- RhCdBi [F-43m], gap: HSE06, wavelength: 230, period: 93, width: 28, height: 139: Meep, on r2SCAN+rVV10 wire-grid extinction ratio at 230 nm 31.4 dB, wire-grid transmittance at 230 nm 44 %